First-principles data

Q: What does PET-OMAD-S (machine-learned potential) give for ordered GaSb0.25As0.75 (space group P-43m)?
A: The volume is 24 Å3/atom.

Task: estimate the MACE-MPA-0 (machine-learned potential) result for TiAl3C3 (titanium aluminum carbide) (space group P6_3/mmc).
Answer: volume 11 Å3/atom

Task: estimate the PET-OMat-S (machine-learned potential) result for intermetallic AuCuSn8 (space group C222).
Answer: volume 26 Å3/atom

Task: estimate the MACE-MPA-0 (machine-learned potential) result for intermetallic Zr4CoHg (space group I422).
Answer: volume 21 Å3/atom

Q: What does SevenNet-0 (machine-learned potential) give for intermetallic Pd3Ni5 (space group Pm) (-2.4% biaxial strain in the (001) plane)?
A: The volume is 13 Å3/atom.

Q: What does LDA give for ordered MoSe0.25Te1.75 (space group P3m1) (-0.5% uniaxial strain along [1-100])?
A: The volume is 24 Å3/atom.

Task: estimate the r2SCAN result for Ta2NbW2C5 (tantalum niobium tungsten carbide) (space group C2/m) (+1.5% uniaxial strain along [001]).
Answer: volume 11 Å3/atom

Q: What does PBEsol give for Pb3Zn3S5Se (space group P3m1)?
A: The volume is 26 Å3/atom.

Task: estimate the PBEsol result for intermetallic Fe2CoNi2 (space group I4mm).
Answer: volume 11 Å3/atom

Q: What does PBE+D3(BJ) give for ZrS2 (space group P-3m1)?
A: The volume is 22 Å3/atom.

Q: What does MACE-MPA-0 (machine-learned potential) give for Ta2WCo9 (space group R3m) (+1.5% uniaxial strain along [0001])?
A: The volume is 12 Å3/atom.

Task: estimate the PBE+D3(BJ) result for Ga2SSe2 (space group P3m1) (at 3 GPa).
Answer: volume 20 Å3/atom

Task: estimate the PBEsol result for BaSrTi2O6 (barium strontium titanium oxide) (space group Fm-3m) (+2.4% biaxial strain in the (001) plane).
Answer: volume 13 Å3/atom

Task: estimate the r2SCAN result for D022 HfAl3 (space group I4/mmm).
Answer: volume 17 Å3/atom

Q: What does SevenNet-l3i5 (machine-learned potential) give for CeAu4Si2 (cerium gold silicide) (space group Cmmm) (+3% biaxial strain in the (100) plane)?
A: The volume is 19 Å3/atom.

Q: What does PBE give for filled skutterudite LaRu4As12 (space group Im-3)?
A: The volume is 19 Å3/atom.